Computed values

When the 119Sn Mössbauer spectrum of Sn₂AuLa₆ (#189) is calculated with DFT-r2SCAN, the chemical isomer shift of tin relative to SnO₂ or CaSnO₃ is 1.88 mm/s, the Sn quadrupole splitting is -0.29 mm/s, the zz component of the Sn electric-field-gradient tensor in its principal axis system is 3.49 ×10²¹ V/m² and the EFG asymmetry (Sn) is 0.00.
When the 119Sn Mössbauer spectrum of SnGa₁₄In (#38) is calculated with DFT-r2SCAN, the chemical isomer shift of tin relative to SnO₂ or CaSnO₃ is 2.49 mm/s, the Sn quadrupole splitting is 0.38 mm/s, the zz component of the Sn electric-field-gradient tensor in its principal axis system is -4.46 ×10²¹ V/m² and the EFG asymmetry (Sn) is 0.50.
When the 119Sn Mössbauer spectrum of SnCo₄U (#216) is calculated with DFT-r2SCAN, the chemical isomer shift of tin relative to SnO₂ or CaSnO₃ is 1.60 mm/s and the Sn quadrupole splitting is 0.00 mm/s.
When the 119Sn Mössbauer spectrum of SnCrRu₂ (#225) is calculated with DFT-r2SCAN, the chemical isomer shift of tin relative to SnO₂ or CaSnO₃ is 1.29 mm/s, the Sn quadrupole splitting is 0.01 mm/s, the zz component of the Sn electric-field-gradient tensor in its principal axis system is -0.143 ×10²¹ V/m² and the EFG asymmetry (Sn) is 0.00.
When the 119Sn Mössbauer spectrum of Fe7SnN2 (P4/mmm) is calculated with DFT-r2SCAN, the chemical isomer shift of tin relative to SnO₂ or CaSnO₃ is 1.95 mm/s, the Sn quadrupole splitting is -0.27 mm/s, the zz component of the Sn electric-field-gradient tensor in its principal axis system is 3.21 ×10²¹ V/m² and the EFG asymmetry (Sn) is 0.00.
We ran DFT-r2SCAN on the 119Sn Mössbauer spectrum of Sn₂In₃PdBa₃ (#189) and found that its chemical isomer shift of tin relative to SnO₂ or CaSnO₃ is 2.19 mm/s, its Sn quadrupole splitting is 2.56 mm/s, its zz component of the Sn electric-field-gradient tensor in its principal axis system is -30.9 ×10²¹ V/m² and its EFG asymmetry (Sn) is 0.00.
When the 119Sn Mössbauer spectrum of Sn₂PtMg (#63) is calculated with DFT-r2SCAN, the chemical isomer shift of tin relative to SnO₂ or CaSnO₃ is 2.06 mm/s, the Sn quadrupole splitting is -0.53 mm/s, the zz component of the Sn electric-field-gradient tensor in its principal axis system is 6.39 ×10²¹ V/m² and the EFG asymmetry (Sn) is 0.12.
We ran r²SCAN+rVV10 on the 119Sn Mössbauer spectrum of SnIn₄MnSe₈ (#160) and found that its chemical isomer shift of tin relative to SnO₂ or CaSnO₃ is 3.38 mm/s, its Sn quadrupole splitting is 0.11 mm/s, its zz component of the Sn electric-field-gradient tensor in its principal axis system is -1.29 ×10²¹ V/m² and its EFG asymmetry (Sn) is 0.00.